Calculated properties

crystal  symmetry  system  method  remark  result
GeSi11C12  Pm, monoclinic  (100) slab, against: water  band alignment in G0W0 (on r2SCAN's bands)  -  G₀W₀ ionisation potential (IP) 6.51 eV; E_vac − E_CBM (G_0W_0) 3.07 eV; CBM energy above the H⁺/H₂ redox level at pH 7 (G₀W₀) 0.96 eV; E(O2/H2O) − E_VBM (G0W0, pH 7) 1.26 eV; lower of the G0W0 driving forces for HER and OER on the most stable facet at pH 7 0.96 eV
Ba2ZnAs2S6  P21  (001) surface, against: CdTe  band alignment in G0W0 (on r2SCAN's bands)  -  G₀W₀ ionisation potential (IP) 7.05 eV; E_vac − E_CBM (G_0W_0) 3.78 eV; G0W0 conduction band offset relative to CdTe for the most stable surface 0.71 eV; G0W0 valence band offset (hole barrier) from CdTe at the most stable surface 0.77 eV; G0W0 limiting barrier height from CdTe 0.71 eV
Mg3HfBe2B26  P-1  (001) surface  G0W0@r2SCAN, with the vacuum from r2SCAN  the crystal distorts in a learned potential  G₀W₀ ionisation potential (IP) 4.73 eV; E_vac − E_CBM (G_0W_0) 3.56 eV
Ga3SbO6F2  Cmmm, orthorhombic  (100) slab  band alignment in G0W0 (on r2SCAN's bands)  about 0.3 eV more on a face of like energy  G₀W₀ ionisation potential (IP) 9.80 eV; electron affinity χ of the lowest-energy surface from G_0W_0 5.56 eV
gallium(III) arsenate  P2_1/c, monoclinic  (010) slab  band alignment in G0W0 (on r2SCAN's bands)  -  G₀W₀ ionisation potential (IP) 9.97 eV; electron affinity χ of the lowest-energy surface from G_0W_0 4.34 eV
W4V5Bi4TlO32  P1, triclinic  (001) slab  band alignment in G0W0 (on r2SCAN's bands)  -  G₀W₀ ionisation potential (IP) 10.13 eV; electron affinity χ of the lowest-energy surface from G_0W_0 7.74 eV
TlSiAsO6  P312, trigonal  (2-1-12) slab  band alignment in G0W0 (on r2SCAN's bands)  about 0.5 eV less on a face of like energy  G₀W₀ ionisation potential (IP) 9.55 eV; electron affinity χ of the lowest-energy surface from G_0W_0 6.05 eV
Bi2SF4  Cmcm, orthorhombic  (010) slab  band alignment in G0W0 (on r2SCAN's bands)  the crystal distorts in a learned potential  G₀W₀ ionisation potential (IP) 8.48 eV; electron affinity χ of the lowest-energy surface from G_0W_0 5.32 eV
Zn3TeS2  Cc, monoclinic  (010) slab  band alignment in G0W0 (on r2SCAN's bands)  -  G₀W₀ ionisation potential (IP) 6.71 eV; electron affinity χ of the lowest-energy surface from G_0W_0 3.76 eV
SnBr2F2  I4/mmm, tetragonal  (001) slab  band alignment in G0W0 (on r2SCAN's bands)  -  G₀W₀ ionisation potential (IP) 9.12 eV; electron affinity χ of the lowest-energy surface from G_0W_0 5.06 eV
AlVP4O14  P-1, triclinic  (-111) slab  band alignment in G0W0 (on r2SCAN's bands)  about 0.3 eV less on a face of like energy  G₀W₀ ionisation potential (IP) 11.63 eV; electron affinity χ of the lowest-energy surface from G_0W_0 8.26 eV